Relaxed structures from a DFT study of Rh(CH2CHCH2)(CO)2 adsorbed on Al/Rh-terminated RhAl(110) precovered with 15.8 Rh per nm²

They can include metastable forms and reference structures, such as a clean host or a free molecule. Learned potentials proposed many of the starting structures, and made any amorphous part.

A slab (Al32C5H5O2Rh49), relaxed in rev-vdW-DF2 with the first 32 atoms held:
93
Lattice="10.3569 0 0 -3.4523 9.7646 0 0 0 27.5" pbc="T T F"
Rh 0.863 1.221 6
Al 3.452 1.221 6
Rh 6.042 1.221 6
Al 8.631 1.221 6
Al 0 3.662 6
Rh 2.589 3.662 6
Al 5.178 3.662 6
Rh 7.768 3.662 6
Rh -0.863 6.103 6
Al 1.726 6.103 6
Rh 4.315 6.103 6
Al 6.905 6.103 6
Al -1.726 8.544 6
Rh 0.863 8.544 6
Al 3.452 8.544 6
Rh 6.042 8.544 6
Al 0 0 8.114
Rh 2.589 0 8.114
Al 5.178 0 8.114
Rh 7.768 0 8.114
Rh -0.863 2.441 8.114
Al 1.726 2.441 8.114
Rh 4.315 2.441 8.114
Al 6.905 2.441 8.114
Al -1.726 4.882 8.114
Rh 0.863 4.882 8.114
Al 3.452 4.882 8.114
Rh 6.042 4.882 8.114
Rh -2.589 7.324 8.114
Al 0 7.324 8.114
Rh 2.589 7.324 8.114
Al 5.179 7.324 8.114
Rh 0.865 1.22 10.211
Al 3.463 1.219 10.212
Rh 6.047 1.214 10.211
Al 8.641 1.218 10.233
Al 5.161 3.644 10.185
Al -0.011 3.658 10.206
Rh 2.563 3.665 10.188
Rh 7.752 3.662 10.191
Rh -0.858 6.106 10.201
Rh 4.314 6.108 10.18
Al -1.71 8.536 10.238
Rh 0.885 8.541 10.229
Rh 6.059 8.538 10.242
Al 1.738 6.12 10.271
Al 6.915 6.122 10.252
Al 3.469 8.53 10.258
Rh 2.613 0.013 12.239
Rh 4.275 2.453 12.24
Rh 5.905 4.891 12.199
Rh 7.789 0.02 12.266
Rh 9.467 2.49 12.265
Rh 0.776 4.87 12.288
Al 3.325 4.862 12.328
Rh -2.478 7.327 12.335
Rh 2.654 7.346 12.34
Al 0.048 0.001 12.449
Al 1.687 2.432 12.42
Al 6.866 2.457 12.422
Al 8.496 4.848 12.355
Al 0.139 7.324 12.464
Al 5.297 7.352 12.525
Al 1.779 9.76 12.483
Rh 4.341 5.824 14.307
Rh -0.85 5.862 14.313
Rh 2.948 3.424 14.36
Rh 8.132 3.407 14.413
Rh 1.492 0.946 14.451
Rh 4.092 1.001 14.474
Rh 6.674 1.004 14.468
Rh 9.279 0.962 14.472
Rh 0.35 3.355 14.503
Rh 5.55 3.438 14.451
Rh 6.92 5.74 14.463
Rh -0.657 8.464 14.502
Rh 7.063 8.365 14.607
Rh 4.518 8.484 14.605
Rh 1.699 5.704 14.757
Rh 1.864 8.427 14.863
Rh 3.34 6.951 16.552
C 1.734 5.584 16.66
C 2.045 8.633 16.765
H 5.384 5.404 17.189
H 5.716 7.887 17.277
O 1.238 5.138 17.63
C 4.484 5.553 17.797
O 1.752 9.184 17.76
C 4.784 7.942 17.852
H 3.984 4.645 18.137
H 4.525 8.928 18.241
C 4.292 6.772 18.483
H 3.598 6.838 19.326

A slab (Al32C5H5O2Rh49), relaxed in rev-vdW-DF2 with the first 32 atoms held:
93
Lattice="10.3569 0 0 -3.4523 9.7646 0 0 0 27.5" pbc="T T F"
Rh 0.863 1.221 6
Al 3.452 1.221 6
Rh 6.042 1.221 6
Al 8.631 1.221 6
Al 0 3.662 6
Rh 2.589 3.662 6
Al 5.178 3.662 6
Rh 7.768 3.662 6
Rh -0.863 6.103 6
Al 1.726 6.103 6
Rh 4.315 6.103 6
Al 6.905 6.103 6
Al -1.726 8.544 6
Rh 0.863 8.544 6
Al 3.452 8.544 6
Rh 6.042 8.544 6
Al 0 0 8.114
Rh 2.589 0 8.114
Al 5.178 0 8.114
Rh 7.768 0 8.114
Rh -0.863 2.441 8.114
Al 1.726 2.441 8.114
Rh 4.315 2.441 8.114
Al 6.905 2.441 8.114
Al -1.726 4.882 8.114
Rh 0.863 4.882 8.114
Al 3.452 4.882 8.114
Rh 6.042 4.882 8.114
Rh -2.589 7.324 8.114
Al 0 7.324 8.114
Rh 2.589 7.324 8.114
Al 5.179 7.324 8.114
Rh 0.868 1.219 10.211
Al 3.468 1.218 10.213
Rh 6.051 1.208 10.22
Al 8.64 1.21 10.238
Al 5.161 3.643 10.184
Al -0.012 3.652 10.198
Rh 2.565 3.663 10.187
Rh 7.752 3.658 10.191
Rh -0.858 6.105 10.193
Rh 4.304 6.116 10.181
Al 6.912 6.122 10.248
Al -1.704 8.537 10.232
Rh 0.894 8.541 10.234
Rh 6.064 8.536 10.239
Al 1.739 6.12 10.272
Al 3.477 8.534 10.273
Rh 2.625 0.013 12.233
Rh 4.283 2.452 12.241
Rh 5.888 4.902 12.192
Rh 7.826 0.005 12.293
Rh 9.463 2.49 12.264
Al 3.32 4.843 12.335
Rh 0.771 4.863 12.265
Al 8.487 4.85 12.344
Rh -2.469 7.326 12.319
Al 0.062 0.013 12.441
Al 1.697 2.433 12.421
Al 6.869 2.463 12.418
Al 0.136 7.315 12.449
Rh 2.673 7.33 12.361
Al 5.315 7.375 12.549
Al 1.808 9.752 12.5
Rh 4.352 5.849 14.296
Rh -0.848 5.853 14.298
Rh 1.499 0.935 14.446
Rh 2.959 3.411 14.381
Rh 8.133 3.424 14.413
Rh 5.562 3.475 14.444
Rh 4.077 0.982 14.462
Rh 6.666 1.042 14.463
Rh 9.296 0.999 14.484
Rh 0.357 3.354 14.483
Rh 6.931 5.751 14.451
Rh -0.655 8.448 14.497
Rh 7.046 8.383 14.572
Rh 1.686 5.704 14.701
Rh 1.845 8.407 14.826
Rh 4.531 8.528 14.779
C 3.141 8.883 16.281
C 1.491 5.899 16.587
Rh 3.409 6.74 16.562
H 5.8 5.38 17.089
O 3.076 9.611 17.234
O 0.77 5.79 17.514
H 5.902 7.838 17.544
H 3.714 4.125 17.659
C 5.023 5.858 17.696
C 5.059 7.252 17.913
C 3.828 5.159 17.992
H 4.478 7.71 18.72
H 3.207 5.458 18.842

A slab (Al32C5H5O2Rh49), relaxed in rev-vdW-DF2 with the first 32 atoms held:
93
Lattice="10.3569 0 0 -3.4523 9.7646 0 0 0 27.5" pbc="T T F"
Rh 0.863 1.221 6
Al 3.452 1.221 6
Rh 6.042 1.221 6
Al 8.631 1.221 6
Al 0 3.662 6
Rh 2.589 3.662 6
Al 5.178 3.662 6
Rh 7.768 3.662 6
Rh -0.863 6.103 6
Al 1.726 6.103 6
Rh 4.315 6.103 6
Al 6.905 6.103 6
Al -1.726 8.544 6
Rh 0.863 8.544 6
Al 3.452 8.544 6
Rh 6.042 8.544 6
Al 0 0 8.114
Rh 2.589 0 8.114
Al 5.178 0 8.114
Rh 7.768 0 8.114
Rh -0.863 2.441 8.114
Al 1.726 2.441 8.114
Rh 4.315 2.441 8.114
Al 6.905 2.441 8.114
Al -1.726 4.882 8.114
Rh 0.863 4.882 8.114
Al 3.452 4.882 8.114
Rh 6.042 4.882 8.114
Rh -2.589 7.324 8.114
Al 0 7.324 8.114
Rh 2.589 7.324 8.114
Al 5.179 7.324 8.114
Rh 0.868 1.217 10.211
Al 3.468 1.217 10.209
Rh 6.054 1.21 10.216
Al 8.644 1.213 10.223
Al -0.018 3.647 10.203
Al 5.162 3.642 10.187
Rh 2.565 3.66 10.183
Rh 7.754 3.658 10.188
Rh -0.86 6.108 10.194
Rh 4.306 6.114 10.19
Al 6.917 6.126 10.246
Al -1.706 8.536 10.236
Rh 0.892 8.538 10.238
Rh 6.062 8.538 10.241
Al 1.741 6.123 10.269
Al 3.478 8.53 10.285
Rh 2.625 0.015 12.24
Rh 4.282 2.45 12.238
Rh 0.765 4.867 12.24
Rh 5.92 4.897 12.188
Rh 7.834 0.028 12.298
Rh 9.448 2.459 12.272
Al 3.322 4.837 12.326
Al 8.501 4.841 12.347
Rh -2.475 7.33 12.328
Al 1.69 2.442 12.41
Al 6.866 2.457 12.434
Rh 2.676 7.321 12.382
Al 0.068 0.001 12.456
Al 0.145 7.324 12.476
Al 1.813 9.763 12.455
Al 5.325 7.372 12.564
Rh -0.857 5.845 14.301
Rh 4.349 5.804 14.291
Rh 4.077 0.933 14.447
Rh 1.48 0.979 14.434
Rh 2.953 3.413 14.379
Rh 8.137 3.419 14.424
Rh 5.557 3.459 14.441
Rh 6.646 1.02 14.502
Rh 9.263 0.969 14.482
Rh 0.369 3.407 14.478
Rh 6.916 5.747 14.461
Rh -0.719 8.457 14.494
Rh 7.041 8.372 14.598
Rh 1.7 5.715 14.681
Rh 4.446 8.492 14.724
Rh 1.829 8.426 14.81
C 1.302 6.979 16.209
Rh 3.373 6.776 16.562
C 4.924 8.141 16.585
O 0.448 7.072 17.052
H 3.524 4.05 17.343
O 5.753 8.454 17.369
C 3.065 4.96 17.736
H 1.99 4.908 17.923
C 3.863 5.893 18.45
H 4.941 5.741 18.559
C 3.282 7.14 18.762
H 2.206 7.221 18.929
H 3.903 7.944 19.155

A slab (Al32C5H5O2Rh49), relaxed in rev-vdW-DF2 with the first 32 atoms held:
93
Lattice="10.3569 0 0 -3.4523 9.7646 0 0 0 27.5" pbc="T T F"
Rh 0.863 1.221 6
Al 3.452 1.221 6
Rh 6.042 1.221 6
Al 8.631 1.221 6
Al 0 3.662 6
Rh 2.589 3.662 6
Al 5.178 3.662 6
Rh 7.768 3.662 6
Rh -0.863 6.103 6
Al 1.726 6.103 6
Rh 4.315 6.103 6
Al 6.905 6.103 6
Al -1.726 8.544 6
Rh 0.863 8.544 6
Al 3.452 8.544 6
Rh 6.042 8.544 6
Al 0 0 8.114
Rh 2.589 0 8.114
Al 5.178 0 8.114
Rh 7.768 0 8.114
Rh -0.863 2.441 8.114
Al 1.726 2.441 8.114
Rh 4.315 2.441 8.114
Al 6.905 2.441 8.114
Al -1.726 4.882 8.114
Rh 0.863 4.882 8.114
Al 3.452 4.882 8.114
Rh 6.042 4.882 8.114
Rh -2.589 7.324 8.114
Al 0 7.324 8.114
Rh 2.589 7.324 8.114
Al 5.179 7.324 8.114
Rh 0.865 1.213 10.206
Al 3.463 1.204 10.205
Rh 6.057 1.211 10.208
Al 8.645 1.222 10.225
Al -0.008 3.657 10.226
Rh 2.563 3.661 10.169
Al 5.169 3.65 10.184
Rh 7.754 3.666 10.194
Rh -0.853 6.099 10.215
Rh 4.311 6.117 10.182
Al -1.709 8.527 10.243
Rh 0.886 8.532 10.239
Rh 6.059 8.542 10.247
Al 1.731 6.111 10.268
Al 6.919 6.127 10.251
Al 3.47 8.536 10.261
Rh 2.607 0.002 12.246
Rh 4.258 2.466 12.199
Rh 5.932 4.905 12.213
Rh 7.788 0.045 12.28
Rh 9.475 2.463 12.283
Al 8.537 4.839 12.349
Rh 0.828 4.855 12.308
Al 3.366 4.853 12.285
Rh -2.483 7.317 12.343
Al 1.678 2.413 12.384
Al 6.847 2.467 12.42
Rh 2.67 7.306 12.351
Al 5.22 0.016 12.451
Al 0.136 7.326 12.515
Al 5.311 7.366 12.517
Al -3.411 9.763 12.459
Rh 2.859 3.456 14.304
Rh -0.918 5.888 14.323
Rh 4.274 5.876 14.281
Rh 1.431 0.966 14.436
Rh 5.463 3.459 14.439
Rh 8.043 3.457 14.399
Rh 4.025 1.021 14.455
Rh 6.607 1.028 14.464
Rh 9.207 0.975 14.485
Rh 6.848 5.774 14.492
Rh -0.733 8.497 14.546
Rh 6.986 8.379 14.605
Rh 1.823 8.482 14.604
Rh 4.422 8.498 14.565
Rh 0.233 3.385 14.729
Rh 1.673 5.873 14.731
C -0.03 3.393 16.613
C 1.546 6.142 16.604
Rh 1.957 4.07 16.685
H 4.315 2.709 17.177
O -0.755 3.271 17.534
O 1.303 6.828 17.53
H 2.25 1.423 17.713
H 4.417 5.145 17.685
C 3.546 3.162 17.814
C 2.355 2.447 18.08
C 3.582 4.552 18.065
H 1.713 2.721 18.923
H 3.025 4.985 18.901

A slab (Al32C5H5O2Rh49), relaxed in rev-vdW-DF2 with the first 32 atoms held:
93
Lattice="10.3569 0 0 -3.4523 9.7646 0 0 0 27.5" pbc="T T F"
Rh 0.863 1.221 6
Al 3.452 1.221 6
Rh 6.042 1.221 6
Al 8.631 1.221 6
Al 0 3.662 6
Rh 2.589 3.662 6
Al 5.178 3.662 6
Rh 7.768 3.662 6
Rh -0.863 6.103 6
Al 1.726 6.103 6
Rh 4.315 6.103 6
Al 6.905 6.103 6
Al -1.726 8.544 6
Rh 0.863 8.544 6
Al 3.452 8.544 6
Rh 6.042 8.544 6
Al 0 0 8.114
Rh 2.589 0 8.114
Al 5.178 0 8.114
Rh 7.768 0 8.114
Rh -0.863 2.441 8.114
Al 1.726 2.441 8.114
Rh 4.315 2.441 8.114
Al 6.905 2.441 8.114
Al -1.726 4.882 8.114
Rh 0.863 4.882 8.114
Al 3.452 4.882 8.114
Rh 6.042 4.882 8.114
Rh -2.589 7.324 8.114
Al 0 7.324 8.114
Rh 2.589 7.324 8.114
Al 5.179 7.324 8.114
Rh 0.853 1.228 10.186
Al 3.455 1.246 10.191
Rh 6.054 1.211 10.22
Al 5.181 3.649 10.212
Rh 7.783 3.636 10.228
Rh 2.574 3.683 10.199
Rh -0.866 6.102 10.187
Al 1.738 6.125 10.186
Rh 4.32 6.098 10.211
Al 6.922 6.083 10.229
Al 3.473 8.538 10.229
Rh 6.061 8.52 10.244
Rh 0.858 8.565 10.195
Al 8.656 1.188 10.26
Al -0.006 3.639 10.263
Al -1.743 8.536 10.262
Rh 2.507 0.157 12.216
Rh 4.275 2.48 12.243
Rh 6.037 4.848 12.235
Rh 0.837 5.003 12.228
Rh 9.529 2.32 12.337
Rh 7.786 7.19 12.332
Rh 2.555 7.358 12.252
Al -0.023 7.474 12.333
Rh 4.34 9.7 12.307
Al 5.154 0.03 12.423
Al 6.927 2.355 12.415
Al 1.7 2.582 12.44
Al 3.44 4.902 12.437
Al 8.683 4.727 12.462
Al 5.206 7.253 12.455
Al 6.919 9.598 12.622
Rh -0.565 6.16 14.309
Rh 3.858 0.887 14.448
Rh 5.692 3.172 14.419
Rh 3.889 7.993 14.449
Rh 1.235 8.231 14.399
Rh -1.331 8.62 14.447
Rh 6.485 0.716 14.474
Rh 1.219 1.269 14.507
Rh 3.054 3.363 14.459
Rh 7.372 5.168 14.493
Rh 4.801 5.59 14.456
Rh 2.135 5.834 14.455
Rh 8.205 2.765 14.631
Rh 0.338 3.787 14.571
Rh 6.599 7.641 14.631
Rh 9.061 0.266 14.766
C 1.364 2.765 16.004
H 6.288 7.852 16.52
C 5.753 8.864 16.526
Rh -0.499 2.175 16.581
O 2.303 3.09 16.718
H 4.721 8.682 16.867
C 9.942 0.03 17.385
H -2.787 9.633 17.47
C -1.054 3.686 17.558
O -1.415 4.602 18.158
C 9.309 0.918 18.276
H 8.219 0.889 18.369
H 9.849 1.289 19.148
